First-principles data

LaNa<sub>2</sub>CsBr<sub>6</sub> in R3 was studied in DD-RSH-CAM, where its calculated smallest direct gap equals 7.380 eV.
Zn<sub>2</sub>HgCd<sub>3</sub>Te<sub>6</sub> in P3m1 (external pressure of 1.5 GPa) was studied in HSE06, where its calculated smallest direct gap equals 1.172 eV.